Simulation summary

NdCrS3 (Pnma)
functional: r2SCANh
remark: 4f levels left out
band gap by r2SCANh: 1.11 eV
excess of the least direct gap over the band gap by r2SCANh: 0.00 eV

MgFe4O5 (C2221)
functional: PBEsol+DMFT at 600 K, paramagnetic
largest instantaneous local moment along one axis by DMFT: 3.87 μB
paramagnet's largest lasting local moment along one axis by DMFT: 3.85 μB
gap of the paramagnet by DMFT: 1.7 eV